Simulation summary

perovskite (SrTiO3)_8 containing 1 Sr-site La and 1 Ti-site Sc, one quasi-random cell, stress-free, space group R3, pseudocubic axes a ≤ b ≤ c, single domain at 0 K and fixed strain / r2SCAN+rVV10 with PBEsol's Born charges and ε∞ (remark: this method missed its lab check; a very soft mode makes the permittivity uncertain along one axis; the cell is polar, so this may be a frozen ferroelectric's response; omits the quantum motion that keeps real SrTiO3 non-polar) / Tr(ε_static)/3 129 / static relative permittivity along the a axis 129 / b-axis static dielectric constant 129 / c-axis static dielectric constant 129